| crystal | case | method | remark | result |
|---|---|---|---|---|
| Co-on-Si substitution at the tetragonal-WSi2(110)/3C-SiC(111) coincidence interface, Si-terminated on the SiC side | one solute atom per 0.71 nm², matched at 4:9 surface cells, rotated by 0.2°, SiC strained by -1.7% and -2.5% | DFT (PBEsol) | not checked against measurements; an idealized interface, with no sites tried inside the SiC | lowest segregation energy, referenced to a substitutional site in bulk WSi2 (negative values favour segregation) -1.48 eV |
| WSi2 (C11b), (112)[1-10] symmetric tilt GB, Sn on W site | one solute atom per 0.82 nm² | DFT (PBEsol) | not checked against measurements | lowest segregation energy, referenced to a substitutional site in bulk WSi2 (negative values favour segregation) -2.47 eV |
| Ti on the W site at the coincidence interface between tetragonal WSi2(110) and N-terminated TiN(111) | substituting on the most compressed W site, one solute atom per 0.71 nm², matched at 4:9 surface cells, rotated by 0.2°, TiN strained by 1.2% and 0.4% | DFT (r2SCAN) | not checked against measurements; an idealized interface, with no sites tried inside the TiN | energy change on moving the solute from a substitutional site in bulk WSi2 to the segregation site -2.30 eV |